{"compound": "SrCuO2", "space_group": "Cmcm", "method": "r2SCAN", "ΔEf [eV atom⁻¹]": -1.94}
{"compound": "(0001) hexagonal CuLaSn surface", "space_group": "P63/mmc, #194", "system": "terminated by half a plane of La over CuSn", "method": "r2SCAN", "workfunction [eV]": 1.79}
{"compound": "orthorhombic GaS5ScSr2", "space_group": "Cmc21, #36", "system": "fluorine substituting for sulfur (F_S), site 4a at 0 0.35 0.68", "method": "r2SCAN with HSE06 band edges", "remark": "further charges may be stable", "(+/0) charge transition level above the VBM [eV]": 2.64, "donor ionization energy (+/0) [eV]": 0.29}
{"compound": "(10-10) hexagonal NiPY surface", "space_group": "P63/mmc, #194", "system": "terminated by 0.5 Y (out of 2 Y) over Ni (out of NiP), P (out of NiP), 1.5 Y (out of 2 Y) and NiP", "method": "r2SCAN", "γ_surf [J/m²]": 1.93}